When unstrained FeBr2 (CdI2 type, P-3m1) is measured, a = 3.74, c = 6.17 Å. When unstrained FeBr2 (P-3m1) is measured, the density is 4.64 g/cm³ (298 K). CdI2-type FeBr$_2$ in P$\bar{3}$m1, #164 (-1% uniaxial deformation along [11$\bar{2}$0]) was studied in rev-vdW-DF2, where its unit-cell edge length a equals 3.672 angstrom, its lattice parameter c equals 6.230 angstrom, its crystallographic density D$_x$ equals 4.955 g/cc, its avg. NN distance r$_{NN}$ equals 2.596 angstrom, its shortest bond length from Fe to its first coordination sphere equals 2.596 angstrom and its maximum first-shell bond length around iron equals 2.606 angstrom. Within SevenNet-l3i5 (machine-learned potential), AgIn in P4/mmm, #123 (+1% (110) biaxial strain) (remark: doubtful: it relaxed to a cell whose proportions differ from the given one's by over 8%) is found to have a volume of 21.4 Å^3/atom.